Simulation summary

Crystal & Case & Functional & Remark & Orders of magnitude in uptake-rate ratio, Cu(111) over hydroxylated SiC, at 150 °C & Orders of magnitude in uptake-rate ratio, Cu(111) over hydroxylated SiC, at 250 °C & Orders of magnitude in uptake-rate ratio, Cu(111) over hydroxylated SiC, at 350 °C \\
\hline
bare Cu(111) versus 4H-SiC(0001), with one OH on each top Si atom & initial uptake of (cyclopentadienyl)tris(dimethylamido)hafnium with no inhibitor, under 10 Pa of precursor & transition-state theory on rev-vdW-DF2//r2SCAN+rVV10 (no better than guessing on published processes) & this method missed its lab check on sticking probabilities; first steps on ideal surfaces, not a film's selectivity; this approach missed its lab check on selectivity; uptake on Cu(111) may be too high; uptake on hydroxylated SiC may be too high & 1.4 & 1.4 & 1.4 \\